First-principles data

r²SCAN predicts that Mo2 Ta3 W3 (Immm, orthorhombic) (+2.4% axial strain in the [001] direction) has a lattice constant a of 3.191 Å, a lattice constant b of 4.506 Å, a lattice constant c of 18.53 Å, a density of 16.03 g/cm³, a mean distance to the nearest neighbour of 2.744 Å and a shortest distance from Ta to its first shell of neighbours of 2.761 Å.
PBEsol predicts that lithium tetrathiophosphate (I$\bar{4}$2m, tetragonal) has a volume of 19 Å³ per atom.